We ran SevenNet-l3i5 (machine-learned potential) on HfVN2 (space group P-6m2) and found that its B0 is 277 GPa.
We ran GGA-PBE on SnGe (space group P63/mmc) and found that its B0 is 47 GPa.
When L12 Pt3Fe (space group Pm-3m) is calculated with GGA-PBEsol (remark: not the ground state), the B0 is 256 GPa.
When hexagonal LaNi4Au (space group P-6m2) is calculated with MACE-MPA-0 (machine-learned potential), the B0 is 122 GPa.
We ran MACE-MPA-0+D3(BJ) (machine-learned potential) on YPaO4 (space group I41/amd) and found that its B0 is 204 GPa.
When tetragonal In2AlP3 (space group I-4m2) is calculated with GGA-PBEsol, the B0 is 72 GPa.
When In2GaAlSb4 (space group R3m) is calculated with SevenNet-l3i5 (machine-learned potential), the B0 is 35 GPa.
We ran GGA-PBE on hexagonal NbC (space group P-6m2) (on the lattice of NbN) and found that its B0 is 340 GPa. Experiment gives unstrained NbC (Fm-3m) a bulk modulus of 296 GPa.